First-principles data

## K2HgTe2 (C2/m)
SG4 results
mean electronic dielectric constant ε_∞: 4.070
orientationally averaged refractive index in the long-wavelength limit: 2.018

## VIr3 (Pm-3m)
PBEsol results
E_f: -0.49 eV/atom

## tetragonal CrNb4N5 (I4/m)
PBEsol results
length of lattice vector a: 6.870 Å
lattice parameter c: 4.306 Å
D_calc: 8.068 g/cc
mean NN distance: 2.105 Å
shortest interatomic distance: 2.048 Å

## monoclinic Mg2Ra2SbPH2 (Pm)
SOGGA results
volume per atom: 23.6 Å³/atom

## Sr2MnTeO6 (I4/m)
HISS results
remark: not the ground state
net magnetic moment μ: 0.50 μB/atom

## 2H-MoS2 (P63/mmc), Li substituting for Mo, 1 in 8
MS-B86bl results
remark: doubtful: the moment doesn't fit the electron count, so bands are partly filled on this k-mesh
calculated energy gap between occupied and unoccupied states: 0.000 eV

## orthorhombic Pt4YGe (Pmma), (001) slab, 6.8 Å thick layer
r2SCAN results
WF: 3.58 eV

## monoclinic ordered Cd0.6Zn0.4S0.2Se0.8 (Cm), neutral Zn_i, 30-site supercell, all Δμ = 0 relative to the elemental phases
AM05 results
remark: doubtful: it includes the strain energy of another functional's geometry
formation enthalpy: 1.99 eV

## tetragonal MoW2 (I4/mmm)
r2SCAN results
length of lattice vector a: 3.162 Å
lattice parameter c: 9.483 Å
D_calc: 16.24 g/cc
mean NN distance: 2.737 Å
shortest interatomic distance: 2.737 Å

## monoclinic CsSbF4 (C2), (100) slab, 11.3 Å thick layer
PBEsol results
surface energy γ: 0.10 J/m²

## tetragonal Sn7CdO8 (P4mm), Sb_Sn (site 1 of 7), 1 out of 14
r²SCAN+D3(BJ) results
remark: doubtful
substitution energy E_sub: 1.20 eV

## triclinic Ba2Se3 (P-1), (010) slab, 14.7 Å thick layer
TASK results
EA: 0.98 eV

## rhombohedral Te4O9 (R-3), Li_Te (6-fold site), 1 out of 8
DD-r²SCANH results
calculated largest E_g near the Fermi energy: 2.619 eV
calculated energy gap between occupied and unoccupied states: 0.610 eV
total magnetization of the cell: 0.993 Bohr magnetons
maximum local spin moment: 0.072 Bohr magnetons

## monoclinic BiY4As2Se (P2/m), neutral Va_As (site 2 of 2), 32-site supercell, all Δμ = 0 relative to the elemental phases
r2SCAN results
formation enthalpy: 4.45 eV

## tetragonal InZn3Pt4Sr2 (P-4m2), neutral Sr_Pt (site 1 of 3), 30-site supercell, all Δμ = 0 relative to the elemental phases
optB88-vdW results
remark: doubtful: it includes the strain energy of another functional's geometry
formation enthalpy: 2.27 eV

## tetragonal SnSe (I4/mmm), (110) slab, 6.0 Å thick layer
HSE06 results
remark: doubtful: it includes the strain energy of another functional's geometry
surface energy γ: 0.09 J/m²